orthorhombic Al$_3$Ca$_2$ (Fdd2), (100)-oriented surface, d$_{slab}$ = 12.7 Å
functional: r2SCAN meta-GGA
density of states within about 0.2 eV of the Fermi level: 0.580 states/eV per atom

Zr2TiMo3N6 (P312), neutral Mo vacancy (site 1 of 3), 36-atom cell
functional: HSE06 hybrid DFT
density of states within about 0.4 eV of the Fermi level: 0.229 states/eV per atom

trigonal PdSc$_6$Si$_2$ (P31m), neutral vacant Si site (Va$_{Si}$), 27 atoms per supercell, pure elements as reference
functional: r2SCAN meta-GGA
formation energy: 2.51 eV

tetragonal RuSrPF (P4/nmm)
functional: r2SCAN+SOC
density of states within about 0.2 eV of the Fermi level: 0.250 states/eV per atom

trigonal Ge$_{10}$Si$_3$C$_3$ (P3m1), neutral vacant Ge site (Va$_{Ge}$) (site 3 of 10), 48-atom simulation cell
functional: r2SCAN meta-GGA
remark: doubtful: a label or description may not fit the structure that was computed
mean outward shift of the defect site's first shell of neighbours: -0.507 Å

tetragonal NiFeCaSi$_2$ (I-4m2)
functional: PBEsol+DMFT
largest lasting moment of a d shell in the paramagnet: 0.318 μB
largest instantaneous moment of a d shell: 1.717 μB
mass enhancement of the quasiparticles: 1.302

trigonal Cu$_4$PtCo (P-3m1), (10-10)-oriented surface, d$_{slab}$ = 6.7 Å
functional: r2SCAN meta-GGA
work function: 4.75 eV

monoclinic SnWF$_5$ (C2/c)
functional: DFT (PBEsol)
volume: 15.1 Å³ per atom

monoclinic ordered Ba$_2$AuS$_2$Br$_{0.5}$Cl$_{0.5}$ (P2/m)
functional: B3PW91
remark: doubtful: it includes the strain energy of another functional's geometry
energy of mixing from Ba2AuS2Br and Ba2AuS2Cl in the R-3m structure: 23.20 meV/atom

triclinic ordered PtSe$_{0.125}$S$_{0.875}$ (P1)
functional: WC
remark: doubtful: it includes the strain energy of another functional's geometry
formation energy: -0.37 eV per atom

monoclinic ordered W$_{0.5}$Mo$_{0.5}$PSb (Cm), substitutional Te on the Sb site (Te$_{Sb}$) (next to 1 Mo, 1 P and 2 W), dopant: Te, 25%
functional: r2SCAN meta-GGA
density of states within about 0.4 eV of the Fermi level: 0.337 states/eV per atom

α-cristobalite GeO$_2$ (P4$_1$2$_1$2)
functional: TM
calculated widest gap near the Fermi level: 3.675 eV
calculated gap between filled and empty levels: 3.675 eV
lab value: GeO2 (amorphous): optical gap 5.63 eV

monoclinic Sn$_2$GeS$_2$Se$_4$ (C2/m), substitutional Bi on the Sn site (Bi$_{Sn}$), 1 out of 6
functional: vdW-DF2
remark: doubtful
net spin moment of the cell: 0.001 μB
largest spin moment on one atom: 0.000 μB

hexagonal PbCdEu (P6$_3$mc), (11-20)-oriented surface, d$_{slab}$ = 7.5 Å
functional: PET-OMat-S (machine-learned potential)
surface energy: 0.56 J/m²

Ga2Al6As5Sb3 (Cm)
functional: HSE06 hybrid DFT
calculated widest gap near the Fermi level: 0.817 eV
calculated gap between filled and empty levels: 0.817 eV

Sr2SeBr2 (R-3m), sheet, 1 layer
functional: r2SCAN meta-GGA
calculated smallest direct gap: 4.346 eV

orthorhombic Ta$_4$B$_7$P (Cmmm), closely spaced impurity pair
functional: r2SCAN meta-GGA
shortest distance between the two P atoms: 2.082 Å

Fe3Al (I4/mmm), (100) surface, 10.0 Å film
functional: HSE06 hybrid DFT
calculated band gap: 0.00 eV
lab value: bulk Fe3Al (Fm-3m): band gap 0 eV (metallic, no gap)

D019 InNi$_3$, substitutional Pd on the Ni site (Pd$_{Ni}$), 1 out of 18
functional: MACE-MPA-0 (machine-learned potential)
substitution energy: -0.33 eV

monoclinic Mn$_2$Sr$_2$BaSi$_4$O$_{14}$ (C2), neutral vacant Si site (Va$_{Si}$) (site 2 of 2), 46-atom simulation cell
functional: N12
calculated gap between filled and empty levels: 0.202 eV

trigonal CoRh (P-3m1)
functional: r2SCAN meta-GGA
formation energy: 0.05 eV per atom

Bi$_5$SbS$_3$Te$_6$, substitutional Se on the Te site (Se$_{Te}$) (site 2 of 6) in a sheet, 1 out of 12
functional: HSE12s
remark: doubtful
electron affinity: 4.38 eV

tetragonal VYO$_4$ (I4$_1$/amd), substitutional Br on the O site (Br$_{O}$), 1 out of 24
functional: PBEsol+U
net spin moment of the cell: 1 μB
largest spin moment on one atom: 0.934 μB

Cs2RbI3 (Immm), (100) surface, 10.6 Å film
functional: HSE12s
ionization potential: 5.87 eV

Sr6RhGa2 (P31m), neutral Ga vacancy, 27-atom cell, from the pure elements
functional: SevenNet-0 (machine-learned potential)
formation energy: 0.57 eV

monoclinic CuPdBr$_6$ (C2/m)
functional: r2SCAN+D3(BJ)
density of states within about 0.4 eV of the Fermi level: 0.474 states/eV per atom

tetragonal Ir$_2$Y$_3$Mg (P4/mmm)
functional: PET-MAD-S 1.6 (machine-learned potential)
bulk modulus: 67 GPa

orthorhombic TlAg$_2$AsS$_4$ (I222)
functional: PET-MAD-S 1.6 (machine-learned potential)
formation energy: -0.26 eV per atom

Ru2NiCu (P4/mmm), (110) surface, 7.2 Å film
functional: HSE06 hybrid DFT
calculated band gap: 0.00 eV

α-MoB$_2$ (P6/mmm), substitutional Zr on the Mo site (Zr$_{Mo}$), dopant: Zr, 25%
functional: DFT (PBEsol)
density of states within about 0.4 eV of the Fermi level: 0.399 states/eV per atom

trigonal ordered Ba$_{0.75}$Sr$_{0.25}$Si$_2$ (P-3m1)
functional: PET-MAD-S 1.6 (machine-learned potential)
volume: 25.0 Å³ per atom

CdI2-type HfSe$_2$, 2D form, 2-layer slab
functional: r2SCAN+D3(BJ)
cleavage energy: 0.36 J/m²